First-principles data

DFT (r2SCAN) predicts that rhombohedral Gd2I2Si [R-3m, #166] has a volumetric mass density of 5.75 g/cm3, an energy above the convex hull of competing phases of -8 meV/atom and an energy of cohesion of 4.34 eV atom⁻¹.
r2SCAN+rVV10 gives cubic AuInZr [F-43m, #216] a volumetric mass density of 10.01 g/cm3, an energy above the convex hull of competing phases of -53 meV/atom and an energy of cohesion of 4.75 eV atom⁻¹.
DFT (r2SCAN) gives monoclinic InO4Sb [P2/c, #13] a volumetric mass density of 6.89 g/cm3, an energy above the convex hull of competing phases of 10 meV/atom and an energy of cohesion of 4.43 eV atom⁻¹. As measured, InO4Sb (monoclinic) has a density of 6.89 g/cm³.
r2SCAN+U predicts that BCrNi2O5 ludwigite has a volumetric mass density of 5.17 g/cm3 and an energy above the convex hull of competing phases of -42 meV/atom.
r2SCAN+rVV10 predicts that orthorhombic BiS3Sc [Pnma, #62] has a volumetric mass density of 5.01 g/cm3, an energy above the convex hull of competing phases of 8 meV/atom and an energy of cohesion of 4.52 eV atom⁻¹.
DFT (r2SCAN) gives tetragonal Ho2MgSi2 [P4/mbm, #127] a volumetric mass density of 6.42 g/cm3, an energy above the convex hull of competing phases of -51 meV/atom and a DOS at the Fermi level of 0.28 per eV per atom.
rev-vdW-DF2 predicts that CdI2-type I2Mg has a volumetric mass density of 4.49 g/cm3 and an energy above the convex hull of competing phases of -588 meV/atom. Measurements on it find a density of 4.43 g/cm³ (298 K).
DFT (r2SCAN) predicts that monoclinic O16PtSi7 [C2, #5] has a volumetric mass density of 2.99 g/cm3 and an energy of cohesion of 6.09 eV atom⁻¹.
r2SCAN+rVV10 gives CsCl-type MgRh [Pm-3m] a volumetric mass density of 7.23 g/cm3, an energy of cohesion of 4.26 eV atom⁻¹ and a DOS at the Fermi level of 0.445 per eV per atom.
r2SCAN+U gives NiAs2O4 [P42/mbc] a volumetric mass density of 4.70 g/cm3 and an energy above the convex hull of competing phases of -39 meV/atom.
DFT (r2SCAN) predicts that trigonal AlGeO3 [P-31m, #162] has a volumetric mass density of 4.20 g/cm3, an energy above the convex hull of competing phases of 18 meV/atom and an energy of cohesion of 5.64 eV atom⁻¹.
DFT (r2SCAN) predicts that CY2 electride (no spin) has a volumetric mass density of 4.54 g/cm3, an energy of cohesion of 5.70 eV atom⁻¹ and a DOS at the Fermi level of 0.901 per eV per atom.